At the RPBE ΔSCF on r2SCAN+rVV10 geometries level, a surface Al atom (bonded to 9 Al, and to O of the adsorbate; 0.2 Å above the adsorbate-free surface's top heavy atom) beside the adsorbed product of the step AlMe2(OiPr) → AlMe(OiPr)* + Me* on clean Al(111) (coverage 0.91 per nm²) (remark: its lab check passed, but had no case like this; the product may have lower forms) shows an EB(Al 2p3/2) (EF = 0, calibrated to one experimental line) of 73.17 eV and an aluminum 2p3/2 core-electron binding energy shift (ΔCEBE) from the same level in the substrate of 0.53 eV.
At the ωB97X-D3(BJ) level, the post-reaction complex of the gas-phase protolysis Ni(CH2CHCH2)2 + HI → Ni(CH2CHCH2)I + CH3CHCH2 (singlet) shows an entropy change from the isolated reactants at 298 K and 1 bar of -122.9 J/(mol K) and a q_Hirshfeld (first reactant fragment) of 0.24 e.
At the rev-vdW-DF2//r2SCAN+rVV10 level, the etch step (*Si)(*SiH)Si(OH)2 + HF(g) → (*Si)SiF(OH)2 + *SiH2 (HF breaking the Si-Si chain bond; once the site has reacted with 1 H2O) on Si(110), with one H on each top Si atom (1.25 nm² cell) (remark: not checked against measurements) shows an energy change on adsorption of the intact reactant (negative if bound) of -0.54 eV, a product energy relative to the separated reactants of -0.48 eV and a relative energy of the product at the best site found (separated reactants as zero) of -0.73 eV.
At the PBEsol on HSE06 geometries level, a substitutional Ga dopant (GaC) in C (carbon) [Fd-3m] (charge +1, spin 1, about C3v symmetry, nucleus: C with 3 C at 1.49 to 1.51 Å and 1 Ga at 1.82 Å, with the most spin, mean of 3 alike) (remark: probably depends on the cell's size) shows an A_iso(¹³C) of 5.69 MHz, a dipolar ¹³C hyperfine coupling constant T (A∥ = a_iso + 2T) of 10.1 MHz and a spin-up minus spin-down electron count in the atom's Voronoi cell of 0.172 electrons.
At the HSE06 on r2SCAN geometries level, an O atom (bonded to 5 Zn; 3.70 Å from the defect) at interstitial H (charge -1; as a hydroxyl; nearest metals Ga at 2.4 Å, Zn at 2.6 Å, Zn at 2.7 Å, Zn at 2.8 Å and Zn at 2.8 Å) in amorphous GaZnO_x (Ga/Zn = 1/5) (remark: such values missed their lab check; a learned potential made the glass; metals trap two of the electrons, and in HSE06 such forms are almost never as stable as charge +1; includes a lasting rearrangement of the glass) shows an electric quadrupole coupling constant C_Q of the O-17 nucleus of 2.60 MHz.
At the r2SCAN+rVV10 level, a neutral Ge atom on Al's site in AlSb(110) surface without adsorbates (1.61 nm² cell) (remark: this method missed its lab check) shows an E(top layer) − E(layer 6) of -0.68 eV, a segregation energy, 6th atomic layer → 2nd atomic layer (negative = favourable) of -0.12 eV, an energy change on moving the atom from the sixth layer to the third layer of -0.18 eV and an energy of the atom in the fourth layer relative to the sixth layer of -0.01 eV.
According to r2SCAN ΔSCF on r2SCAN+rVV10 geometries, a C atom (bonded to H, 2 C and Mo; C-C 1.39 to 1.42 Å, C-Mo 2.42 Å; one of 5 alike) of intact adsorbed Mo(C6H6)2 on clean W(110) (coverage 0.88 per nm²) (remark: not checked against measurements; partly dissociated, with a bond stretched by over 18%; a charge-transfer final state, so the main line may lie higher) has a core-level C 1s binding-energy shift (relative to C bonded to H, 2 C and Mo in gaseous Mo(C6H6)2, after adding the adsorbate-free surface's work function) of 0.03 eV and a final-state (screening) part of the C 1s shift (relative to C bonded to H, 2 C and Mo in gaseous Mo(C6H6)2, after adding the adsorbate-free surface's work function) of -2.14 eV.
At the rev-vdW-DF2 level, an ordered monolayer of the alcohol C10H5F17O (R-OH → RO* + ½ H2, R = 1H,1H,2H,2H-perfluorodecyl) on clean Pt(111) (2.5 molecules per nm², 1 per cell) (remark: not checked against measurements) shows a SAM formation energy per molecule vs the unfunctionalized surface and gas-phase precursor (negative if exothermic) of -0.21 eV, a reaction energy per unit area relative to the uncoated surface and gas-phase molecules (negative = favorable) of -0.5 eV/nm² and a WF of the uncoated surface of 5.99 eV.